tetragonal ordered Ge0.125Si0.875 (space group P-4m2), neutral antisite Ge on the Si sublattice (site 2 of 4), biaxial ε∥ = -3% on (001), 32 atoms/cell; GGA-PBE; calculated largest energy gap near the Fermi level: 0.238 eV; calculated energy gap between occupied and unoccupied states: 0.238 eV